DFT results

compound  space group  case  method  remark  result  expt.
S3 Se5 Ta2 W2  No. 156  -  LDA  -  theoretical energy band gap 0.00 eV  -
Ag2 Cu2 In4 Ni3 Pd5  No. 8  -  PBE  -  DOS within ~0.4 eV of EF 0.478 states/eV per atom  -
tetragonal silver(II) oxide  -  -  PBE  doubtful: it includes the strain energy of another functional's geometry  formation energy -0.06 eV/atom  Ag2O2 (P21/c): formation enthalpy = -24.3 kJ/mol (single crystal, 298 K)
Cd5 S3 Se2  No. 8  Cd_Se[0] center (site 1 of 2), 30-atom host supercell, chemical potentials taken from the elemental phases  PET-OMat-S+D3(BJ) (machine-learned potential)  -  defect formation enthalpy ΔHf 3.46 eV  -
Br1 Ge2 N1  No. 31  -  rev-vdW-DF2  -  theoretical energy band gap 0.87 eV  -
PbZnS2  Cm  (010) surface, 7.6 Å film  PW91  doubtful: the cells may differ in a second way, such as a distortion that only some of them made, so their differences needn't come from the stated change  surface energy σ -0.03 J m-2  -
Au1 S1 Sc1 Se1  No. 156  nanosheet, number of layers: 2  HSE06  doubtful  EA 5.13 eV  -
InGaAlAs3  Imm2  Se substituting for As (next to 2 Al and 2 In), 6.67% Se  r²SCAN  -  cell parameter a 4.123 angstrom; lattice parameter b 4.124 angstrom; cell length c 17.57 angstrom; average distance from the dopant site to its 4 nearest neighbors 2.646 angstrom; volumetric strain based on volume per atom 1.212 %  -
Ga1 In4 P2 Sb3  No. 8  V_P[0] center (next to 4 In), 30-atom host supercell, chemical potentials taken from the elemental phases  PBE+D3(BJ)  doubtful: it includes the strain energy of another functional's geometry  defect formation enthalpy ΔHf 2.24 eV  -
Li2TiF6  P42/mnm  neutral F vacancy (site 1 of 2), 36-atom cell  HSE03  -  theoretical largest Eg near the Fermi energy 5.393 eV; theoretical E_LUMO − E_HOMO 0.098 eV; net spin magnetic moment per cell 1 μB; highest spin moment of any atom 0.645 μB  -
Ge2 Hf1 Ti1  No. 38  (010) surface, 5.6-Å-thick slab  LDA  -  work function Φ 4.31 eV  -
aluminum antimonide  -  (110) surface, 19.6-Å-thick slab  HSE06@PBE  -  theoretical minimum direct band gap 1.825 eV  AlSb (F-43m): smallest direct gap = 2.22 eV (single crystal, 300 K, p-type, electroreflectance)